ωB97X-D3(BJ) gives the transition state of the gas-phase reaction HfCpCl3 + Si(OH)(OSiH3)3 → Hf(OSi(OSiH3)3)CpCl2 + HCl (singlet path; second reactant: a molecular model of a lone silanol; surface modeled: silica) a length of the forming H–Cl bond of 1.40 Å and a Mayer bond order of the incipient H···Cl bond of 0.72.
PBE0-D3(BJ)//ωB97X-D3(BJ) gives the gas-phase dissociative ionization e⁻ + nPr → C3H6 + H⁺ + 2 e⁻ (parent molecule: propyl radical) (remark: not checked against measurements) a thermochemical threshold at 0 K of 15.13 eV.
PBEsol predicts that rutile TiO2 with 1 Ti replaced by Al and 1 by Ta in a supercell of 8 formula units (lowest arrangement found, (001) film at +2% biaxial strain, space group Cm) (remark: not checked against measurements) has a ΔE_strain relative to the unstrained structure of 25.0 meV per formula unit and a mean biaxial stress (negative if compressive) of 6.1 GPa.
HSE06 on r2SCAN+rVV10 geometries gives Ge-doped m-Hf0.5Zr0.5O2 (P21/c), 6.25 cat% Ge (clamped to the polar phase's (001) plane at +1% biaxial strain, in its own lowest orientation, one quasi-random Hf15Zr15Ge2O64 cell) (remark: not checked against measurements) a highest occupied energy level vs. that of the ferroelectric Pca2_1 film, aligned on the anions of 0.06 eV and a conduction-band offset relative to the polar Pca21 film (anion-aligned) of -0.18 eV.
r2SCAN+rVV10 gives single Al atom on free-standing monolayer 1H-WS2 with a single W vacancy (where it lands) a Bader charge of Al of 2.39 e and a shortest Al-S distance of 2.41 Å.
optB88-vdW//rev-vdW-DF2 predicts that an adlayer of atomic C on Ir(111) (1.03 nm² cell) (remark: a forced packing, past saturation; lies above a mixture of thinner and denser layers in rev-vdW-DF2) has an E_f per adsorbate at 13.6 nm⁻² (average, referenced to CH4(g) and H2(g)) of 2.99 eV.
r2SCAN+rVV10//rev-vdW-DF2 predicts that SiI3 on the (110) surface of molybdenum (remark: the same calculation in rev-vdW-DF2 missed its lab check; some starts fell apart, so it may be short-lived) has a formation energy w.r.t. HI(g) + SiH4(g) + H2(g) of -4.78 eV.
optB86b-vdW on r2SCAN geometries gives the Ga_Si defect in Ni1 Si1 in Pnma, no. 62 (rich limits set by the pure elements or spontaneous vacancies, ignoring other compounds) (remark: not checked against measurements) a defect formation energy of dissolved Ga, Ni-rich chemical potentials, bulk Ga reference of -0.82 eV and a defect formation energy of dissolved Ga, Si-rich chemical potentials, bulk Ga reference of 0.16 eV.
PBE0-D3(BJ)//ωB97X-D3(BJ) gives the gas-phase dissociative electron attachment e⁻ + AuCl(NH3) → AuCl⁻ + NH3 (remark: not checked against measurements) a thermochemical threshold at 0 K of -0.13 eV.
ωB97M-V//PBE0-D3(BJ) predicts that the gas-phase reaction Si(OiPr)4 → SiH(OiPr)3 + Me2CO (remark: not checked against measurements) has a ΔH(298 K) of reaction of 176.6 kJ mol⁻¹, a ΔrG (298 K, 1 bar) of 115 kJ mol⁻¹, a ΔrG (500 K, 1 bar) of 71 kJ mol⁻¹ and a ΔrG (700 K, 1 bar) of 28 kJ mol⁻¹.
HISS predicts that F on O's site in amorphous In-Ga-Zn oxide (In:Ga:Zn = 2:3:1) (at an O site originally bonded to Ga at 1.86 Å, In at 2.05 Å, Ga at 2.23 Å) (remark: a learned potential made the glass; not checked against measurements; one site in one model; may include the glass's own relaxation) has a (+/-) transition level below the conduction band of 0.23 eV.
HSE06-D3(BJ)//r2SCAN+rVV10 predicts that the reaction O-H* + SiHCl3 → O-SiHCl2* + HCl (first ligand exchange) on hydroxylated α-Al2O3(0001) surface (15.3 bridging OH nm⁻²) (1.37 nm² cell) (remark: not checked against measurements) has a reactant adsorption energy (negative if bound) of -0.57 eV, a reaction energy ΔE, separated reactants → separated products of -0.40 eV and an E_rxn at the most stable site found (separated products vs. separated reactants) of -0.66 eV.